DFT results

PBEsol gives Ga₆AlAs₇ [R3m, rhombohedral] (under uniaxial strain of +1.5% in the [1-100] direction) a mean atomic volume of 23 Å³ per atom.
PBEsol predicts that NaLiCr2F8 [Immm] has a computed bandgap of 1.4 eV.
PBE predicts that Hg₂SbBr [P3m1, trigonal] has a mean atomic volume of 33 Å³ per atom.
PBE predicts that Li₂NiAlO₄ [C2/m, monoclinic] (+0.75% isotropic strain within the (001) plane) has a total magnetic moment per atom of 0.1 μB per atom.
PBE gives Al₅P₃As₂ [R3m, rhombohedral] an electron band mass of 0.33 m_0.
When unstrained SiC (3C, F-43m) is measured, the smallest direct gap is 6.0 eV (298 K). r²SCAN predicts that 3C-silicon carbide [F-43m, cubic] (under uniaxial strain of +3.6% in the [110] direction) has a computed minimum direct band gap of 4.727 eV.
RPBE predicts that NbMoO4 [Cmmm] (at 2 GPa) has a mean atomic volume of 12 Å³ per atom.
RPBE gives NaSnN [P63mc] an arithmetic mean of the Voigt and Reuss shear moduli of 27.26 GPa, a Hill-averaged Young's modulus of 68.17 GPa, an elastic tensor component C11 of 125.6 GPa, an elastic tensor component C12 of 27.42 GPa and an elastic tensor component C13 of 10.66 GPa.